Computed values

PbNiO<sub>3</sub> (P6<sub>3</sub>/mmc) was studied in r²SCAN+U, where its volume equals 12.2 Å³ per atom. Within r2SCAN, Ag<sub>5</sub>Ga<sub>6</sub>O<sub>12</sub> (P2<sub>1</sub>/m) is found to have a shear modulus of 41 GPa and a Young's modulus of 112 GPa.